Calculated properties

According to r2SCAN meta-GGA, Cr10BaS16 (#2) has an electron DOS mass mde of 3.1 m_0, an effective density of states for electrons at room temperature of 1.3e+20 per cm³, an energy separation to the next conduction band of the same spin of 0.09 eV, a spin splitting between the conduction band edges of 0.01 eV, a hole eff. mass of 5.4 m_0 and a density-of-states mass md* for holes of 8.0 m_0.